First-principles data

* CmTiO3 (#62): r²SCAN+U Cm 6d PDOS per atom integrated over occupied states 1.2, occupied Cm 6d band center relative to the VBM -5.49 eV, Cm 5f PDOS per atom integrated over occupied states 7.1, occupied Cm 5f band center relative to the VBM -2.93 eV, 3d-projected electron count per Ti site in the occupied bands 2.1, Ti 3d-band center vs. VBM (occupied states) -3.68 eV
* Sc2CrAgC (P4/mmm): DFT (r2SCAN) 2p-projected electron count per C site in the occupied bands 3.5, carbon 2p band centre (filled states only, Fermi level at zero) -3.18 eV